First-principles data

At the TPSS level, intermetallic Zr4TaWAu2 (space group P4/mmm, No. 123) (1 + 1 superlattice) shows a density of states within about 0.4 eV of the Fermi level of 0.927 states/eV per atom.